Simulation summary

At the HSE06 ΔSCF level, a Si atom (bonded to 3 O at 1.61 to 1.65 Å and 1 Si at 2.42 Å; 1.4 Å from the defect's centre; 5.1 Å into the amorphous SiO2 from the interface at the Ga face (0001) of GaN) at an O vacancy (charge 0; 4.4 Å into the amorphous SiO2 from the interface at the Ga face (0001) of GaN) in a stack of SiO2 on polar-face GaN (remark: atoms' shifts narrowly missed their lab check; one small model of the interface; the frozen core made Si's shifts 12% too large in test molecules) shows a Si 2p core-level shift relative to the same atom in the defect-free structure of -0.67 eV.
According to r²SCAN, an O atom (bonded to 4 In; 2.51 Å from the defect) at interstitial H (charge +1; as a hydroxyl; nearest metals In at 2.6 Å, In at 2.7 Å, In at 2.8 Å, In at 2.9 Å and In at 3.0 Å) in amorphous In-Ga-O with In:Ga = 3:1 (remark: such values missed their lab check; a learned potential made the glass; includes a lasting rearrangement of the glass) has a C_Q (e²qQ/h) of ¹⁷O of 2.44 MHz and an EFG asymmetry parameter η of 0.65.
According to r²SCAN-D4//ωB97X-D3(BJ), gaseous SeH(iPr) (name: hydrido(isopropyl)selenium) (remark: not checked against measurements; the ion is at best metastable) has an AEA to a weakly bound anionic complex of fragments of -0.03 eV.
According to LAK ΔSCF on r²SCAN geometries, an added N atom (bonded to 2 Ti at 1.87 to 1.94 Å and 1 Hf at 1.99 Å; 1.7 Å into the monoclinic HfO2(010) from the electrode's outer plane) at interstitial N (1.7 Å into the monoclinic HfO2(010) from the electrode's outer plane) in a stack of metal-insulator-metal stack of monoclinic (010) HfO2 with (001) TiN electrodes and an additional oxygen dose of 3.7 × 10¹⁴ atoms/cm² (remark: atoms' shifts narrowly missed their lab check; one small model of the interface; includes a wider rearrangement of the stack) has a N 1s BE (vs. E_F, calibrated to one measured line) of 395.23 eV and a N 1s XPS peak shift on the binding-energy scale, measured from the mean position inside the defect-free electrode of -1.87 eV.
According to GGA-PBEsol, the band of the bend of GeH bonded to three Ge (2 modes per cell) at the reacting site before the step O-H* + Hf(NMe2)4 → O-Hf(NMe2)3* + HNMe2 on Ge(100)-(2×1), with one OH and one H on each dimer, and every OH on the same side of the row (1.3 nm² cell) (remark: not checked against measurements; rough, from few k-points) has an I_IR per cell (in-plane, x + y) of 1100 km/mol.
At the r²SCAN+rVV10 level, a surface Ga atom (bonded to 4 O, and to F of the adsorbate; 0.9 Å below the adsorbate-free surface's top heavy atom) beside reacted XeF2 (split into Xe (on Zn) and 2 × F (on Ga)) on clean a-InGaZnO4 slab (surface coverage 0.86 nm⁻²) (remark: one small patch, and a learned potential made the glass; other products may be lower) shows a shortest Ga-O bond distance of 1.87 angstrom, a maximum bond distance r_max(Ga–O) of 2.14 angstrom and a Ga–F(ads) bond length of 1.74 angstrom.
According to LAK on r²SCAN geometries, an In atom (bonded to 5 O; 2.18 Å from the defect) at an O vacancy (charge +2; the missing O was bonded to 1 In and 3 Zn; nearest metals Zn at 2.1 Å, In at 2.2 Å, Zn at 2.3 Å, Zn at 2.4 Å and In at 3.4 Å) in amorphous In-Zn oxide (In:Zn = 1:3) (remark: such values missed their lab check, which had only other elements; a learned potential made the glass; includes a lasting rearrangement of the glass) has a ¹¹⁵In C_Q of 220 MHz.
According to r²SCAN, one impact of a neutral 8 eV He atom on clean (100) surface of tungsten (incident along the normal, on a line that passes 1.45 Å from W at the top and 1.70 Å from W at the top, slab at 0 K, at the moment of the greatest force on the projectile) (remark: not checked against measurements; one trajectory, not a mean) has a potential energy relative to the slab at rest and the projectile at infinity of 6.27 eV.